α-alumina, point defect Si_i, charge state +2; r2SCAN; distance from Si to O (the 3 nearest O): 1.66 Å; stretching force constant between Si and O (the 3 nearest O): 21.3 eV/Å²; distance from Si to Al (the nearest Al): 2.19 Å; stretching force constant between Si and Al (the nearest Al): 19.5 eV/Å²